Simulation summary

When Sb-doped Cu(100) with 0.25 ML Sb substituted in the surface layer is calculated with r2SCAN+rVV10 (remark: the added element's arrangement is assumed), the electron work function is 4.53 eV.